First-principles data

[PBEsol on r2SCAN+rVV10 geometries] perovskite polymorph of LaLuO3, (111) epilayer with -2% biaxial strain, sp. gr. P21/c, pseudocubic a ≤ b ≤ c (remark: not checked against measurements): mean Born effective charge of La along a = 3.82 e, mean Born effective charge of La along b = 4.31 e, mean Born effective charge of La along c = 4.31 e, mean Born effective charge of Lu along a = 3.80 e, mean Born effective charge of Lu along b = 3.86 e, mean Born effective charge of Lu along c = 3.86 e